Computed values

Q: What does LC-ωPBE give for CsRbHCl (R3m) (biaxial ε_∥ = -0.8%, (0001) plane)?
A: The lowest optical phonon frequency at Γ (imaginary shown as negative) is 49.42 cm^-1.

Q: What does rev-vdW-DF2 give for HfSeH2 (R3m) (biaxial ε_∥ = -0.75%, (0001) plane)?
A: The lowest optical phonon frequency at Γ (imaginary shown as negative) is 161.2 cm^-1.

Task: estimate the r2SCAN meta-GGA result for ordered CuZn0.5Cd0.5VO4 (C2/m) (biaxial ε_∥ = +4.5%, (001) plane).
Answer: lowest optical phonon frequency at Γ (imaginary shown as negative) -49.54 cm^-1, average high-frequency dielectric constant 5.749 and polarization-averaged long-wavelength refractive index 2.398

Task: estimate the HSE06+D3(BJ) result for Ca2AsPS6 (R3).
Answer: lowest optical phonon frequency at Γ (imaginary shown as negative) 47.43 cm^-1

Task: estimate the GFN1-xTB (tight binding) result for Ga2AlPAs2 (P3m1).
Answer: lowest optical phonon frequency at Γ (imaginary shown as negative) 45.68 cm^-1

Task: estimate the PET-MAD-S 1.6 (machine-learned potential) result for ordered Sn0.2Ge0.2Si0.6 (R3m).
Answer: lowest optical phonon frequency at Γ (imaginary shown as negative) 46.62 cm^-1, average lattice thermal conductivity at 300 K 33.98 W/mK, lattice thermal conductivity perpendicular to the c axis at 300 K 41.02 W/mK, lattice thermal conductivity in the c direction at 300 K 19.88 W/mK and lattice thermal conductivity (κ_xx + κ_yy + κ_zz)/3 at 300 K with one isotope per element 38.38 W/mK

Task: estimate the DFT (PBEsol) result for Ag2O (Fm-3m).
Answer: lowest optical phonon frequency at Γ (imaginary shown as negative) -156.6 cm^-1

Task: estimate the DFT (PBEsol) result for Sr3Ca3CoCu2Al3 (Cm).
Answer: lowest optical phonon frequency at Γ (imaginary shown as negative) 69.11 cm^-1

Task: estimate the HISS result for Sc3As2S (Immm) (under 20 GPa).
Answer: lowest optical phonon frequency at Γ (imaginary shown as negative) 121.9 cm^-1

Task: estimate the r2SCAN meta-GGA result for Lu2ZrIn (P4/mmm).
Answer: lowest optical phonon frequency at Γ (imaginary shown as negative) 81.43 cm^-1

Q: What does PET-MAD-S 1.6 (machine-learned potential) give for MgPbSeS (P1)?
A: The lowest optical phonon frequency at Γ (imaginary shown as negative) is 25.38 cm^-1.

Q: What does r2SCAN+D3(BJ) give for ordered GeS1.75Te0.25 (Pm) (cell parameters taken from Hf4S7Te)?
A: The lowest optical phonon frequency at Γ (imaginary shown as negative) is 20.38 cm^-1.